Simulation summary

## single Ru atom adsorbed at an A-type, square-microfaceted step of Pd(111)
DFT (PBEsol) results
remark: the same calculation in r2SCAN+rVV10 missed its lab check on barriers; the adatom is metastable, as it's lower once it enters or rearranges the surface
Ed on the upper terrace (hop mechanism): 0.054 eV
energy barrier for hops parallel to the step, at its lower edge: 0.727 eV
descent saddle-point energy for the hop mechanism, relative to the upper-edge adsorption site: 0.758 eV
Ehrlich–Schwoebel barrier for hopping (step-descent saddle energy minus terrace saddle energy): 0.747 eV
Ea for step descent by exchange (initial state at the upper step edge): 0.007 eV
ES barrier for descent by exchange, E_saddle(step) − E_saddle(terrace): -0.005 eV

## single Pd atom adsorbed at an A-type, square-microfaceted step of Ni(111)
r2SCAN+rVV10 results
remark: this method missed its lab check on barriers
Ed on the upper terrace (hop mechanism): 0.100 eV
energy barrier for hops parallel to the step, at its lower edge: 0.459 eV
descent saddle-point energy for the hop mechanism, relative to the upper-edge adsorption site: 0.725 eV
Ehrlich–Schwoebel barrier for hopping (step-descent saddle energy minus terrace saddle energy): 0.661 eV
Ea for step descent by exchange (initial state at the upper step edge): 0.396 eV
ES barrier for descent by exchange, E_saddle(step) − E_saddle(terrace): 0.332 eV

## a single Ti adatom at a close-packed step of fcc Co(100)
RPBE results
remark: the same calculation in r2SCAN+rVV10 missed its lab check on barriers
Ed on the upper terrace (hop mechanism): 0.362 eV
energy barrier for hops parallel to the step, at its lower edge: 0.186 eV
descent saddle-point energy for the hop mechanism, relative to the upper-edge adsorption site: 0.891 eV
Ehrlich–Schwoebel barrier for hopping (step-descent saddle energy minus terrace saddle energy): 0.634 eV
Ea for step descent by exchange (initial state at the upper step edge): 0.510 eV
ES barrier for descent by exchange, E_saddle(step) − E_saddle(terrace): 0.253 eV

## Ni monomer at a close-packed step on Ag(100)
RPBE results
remark: the same calculation in r2SCAN+rVV10 missed its lab check on barriers; the adatom is metastable, as it's lower once it enters or rearranges the surface; functionals disagree on its spin
Ed on the upper terrace (hop mechanism): 0.729 eV
energy barrier for hops parallel to the step, at its lower edge: 0.466 eV
descent saddle-point energy for the hop mechanism, relative to the upper-edge adsorption site: 0.841 eV
Ehrlich–Schwoebel barrier for hopping (step-descent saddle energy minus terrace saddle energy): 0.128 eV
Ea for step descent by exchange (initial state at the upper step edge): 0.208 eV
ES barrier for descent by exchange, E_saddle(step) − E_saddle(terrace): -0.506 eV

## Fe/Ir(111) (single adatom, B step, triangular microfacet)
RPBE results
remark: the same calculation in r2SCAN+rVV10 missed its lab check on barriers
Ed on the upper terrace (hop mechanism): 0.240 eV
energy barrier for hops parallel to the step, at its lower edge: 0.521 eV
descent saddle-point energy for the hop mechanism, relative to the upper-edge adsorption site: 0.391 eV
Ehrlich–Schwoebel barrier for hopping (step-descent saddle energy minus terrace saddle energy): 0.194 eV
Ea for step descent by exchange (initial state at the upper step edge): 0.758 eV
ES barrier for descent by exchange, E_saddle(step) − E_saddle(terrace): 0.561 eV

## Cr monomer at a close-packed step on Cu(100)
r2SCAN+rVV10 results
remark: this method missed its lab check on barriers
Ed on the upper terrace (hop mechanism): 0.374 eV
energy barrier for hops parallel to the step, at its lower edge: 0.246 eV
descent saddle-point energy for the hop mechanism, relative to the upper-edge adsorption site: 0.700 eV
Ehrlich–Schwoebel barrier for hopping (step-descent saddle energy minus terrace saddle energy): 0.411 eV
Ea for step descent by exchange (initial state at the upper step edge): 0.633 eV
ES barrier for descent by exchange, E_saddle(step) − E_saddle(terrace): 0.344 eV

## a single In adatom at a close-packed step of Al(100)
DFT (PBEsol) results
remark: the same calculation in r2SCAN+rVV10 missed its lab check on barriers
Ed on the upper terrace (hop mechanism): 0.300 eV
energy barrier for hops parallel to the step, at its lower edge: 0.146 eV
descent saddle-point energy for the hop mechanism, relative to the upper-edge adsorption site: 0.559 eV
Ehrlich–Schwoebel barrier for hopping (step-descent saddle energy minus terrace saddle energy): 0.223 eV
Ea for step descent by exchange (initial state at the upper step edge): 0.687 eV
ES barrier for descent by exchange, E_saddle(step) − E_saddle(terrace): 0.351 eV

## Ag monomer at a close-packed step on Ta(110)
DFT (PBEsol) results
remark: the same calculation in r2SCAN+rVV10 missed its lab check on barriers; the search for paths was incomplete
Ed on the upper terrace (hop mechanism): 0.310 eV
energy barrier for hops parallel to the step, at its lower edge: 0.303 eV
descent saddle-point energy for the hop mechanism, relative to the upper-edge adsorption site: 0.514 eV
Ehrlich–Schwoebel barrier for hopping (step-descent saddle energy minus terrace saddle energy): 0.399 eV

## Sn monomer at a close-packed step on Pt(100)
RPBE results
remark: the same calculation in r2SCAN+rVV10 missed its lab check on barriers
Ed on the upper terrace (hop mechanism): 0.704 eV
energy barrier for hops parallel to the step, at its lower edge: 0.414 eV
descent saddle-point energy for the hop mechanism, relative to the upper-edge adsorption site: 0.787 eV
Ehrlich–Schwoebel barrier for hopping (step-descent saddle energy minus terrace saddle energy): 0.185 eV
Ea for step descent by exchange (initial state at the upper step edge): 0.899 eV
ES barrier for descent by exchange, E_saddle(step) − E_saddle(terrace): 0.298 eV

## single In atom adsorbed at an A-type, square-microfaceted step of Rh(111)
DFT (PBEsol) results
remark: the same calculation in r2SCAN+rVV10 missed its lab check on barriers
Ed on the upper terrace (hop mechanism): 0.083 eV
energy barrier for hops parallel to the step, at its lower edge: 0.381 eV
descent saddle-point energy for the hop mechanism, relative to the upper-edge adsorption site: 0.306 eV
Ehrlich–Schwoebel barrier for hopping (step-descent saddle energy minus terrace saddle energy): 0.260 eV
Ea for step descent by exchange (initial state at the upper step edge): 0.870 eV
ES barrier for descent by exchange, E_saddle(step) − E_saddle(terrace): 0.824 eV

## a single Sb adatom at an A step (with a square microfacet) of Hf(0001)
RPBE results
remark: the same calculation in r2SCAN+rVV10 missed its lab check on barriers; the program warned about an electronic state; the slab's magnetism may be an artefact
Ed on the upper terrace (hop mechanism): 0.094 eV
Ehrlich–Schwoebel barrier for hopping (step-descent saddle energy minus terrace saddle energy): 0.696 eV
ES barrier for descent by exchange, E_saddle(step) − E_saddle(terrace): 0.397 eV

## a single Pt adatom at a B step (with a triangular microfacet) of Zn(0001)
RPBE results
remark: the same calculation in r2SCAN+rVV10 missed its lab check on barriers
Ed on the upper terrace (hop mechanism): 0.002 eV